[HSE06@PBE] Si₂GeO₆ (No. 21), (010) plane strained biaxially by +1%: calculated band gap Eg = 6.6 eV
[GGA-PBEsol] Nb₂O₅ (No. 65), +2.4% [100] uniaxial strain: calculated band gap Eg = 1.4 eV [measured: Nb2O5 (phase not stated): band gap 3.4 eV (n-type)]
[AM05] LiGaSe₂ (No. 160), applied [11̄00]–[0001] shear of +2.4%: calculated band gap Eg = 0.0 eV [measured: unstrained LiGaSe2 (Pna21): band gap 3.34 eV (single crystal, 298 K)]
[r2SCAN+rVV10] ZrPtSe₂Te₂ (No. 10): calculated band gap Eg = 0.0 eV
[GGA-PBEsol] MgCdCu2O4 (R3m): calculated band gap Eg = 0.0 eV
[r²SCAN] Ti₂V₂Si₃Pd (No. 47): calculated band gap Eg = 0.0 eV
[GW (G₀W₀@PBE)] NaCl-type SrSe, external pressure of 1 GPa: calculated band gap Eg = 3.5 eV [measured: SrSe (NaCl type, Fm-3m) at ambient pressure: optical gap 3.73 eV (300 K, absorption edge)]
[HSE06@PBE] Sn3GeSe4, sheet: calculated band gap Eg = 1.5 eV
[r²SCAN] TlAlAs₂ (No. 123), external pressure of 3 GPa: calculated band gap Eg = 0.0 eV
[GGA-PBE] W₂MoO₉ (No. 65): calculated band gap Eg = 0.3 eV
[B3LYP] NaSr₂Ta₃O₁₀ (No. 123), at the lattice parameters of NaCa₂Ta₃O₁₀: calculated band gap Eg = 3.9 eV
[HSE06@PBE] GeBi₂Sb₂Te₇ (No. 164), (0001) in-plane biaxial strain of +1.5%, no out-of-plane cell relaxation (remark: doubtful: the step to a band edge, which was taken from another method's bands, may not hold here): calculated band gap Eg = 0.4 eV
[MS2] GeSi₂ (No. 12): calculated band gap Eg = 1.0 eV
[GGA-PBEsol] anatase-type ZrO₂, +3% [001] uniaxial strain: calculated band gap Eg = 4.0 eV [measured: unstrained ZrO2 (phase not stated): band gap 5.7 eV (approximate)]
[HSE06@PBE] Li₂TaNbO₆ (No. 5): calculated band gap Eg = 5.7 eV
[LDA (VWN)] 2H-SnS₂, (0001) plane strained biaxially by +2.4%: calculated band gap Eg = 0.8 eV [measured: unstrained SnS2 (CdI2 type, P-3m1): band gap 2.21 eV (single crystal, 300 K, indirect, allowed transitions, optical absorption)]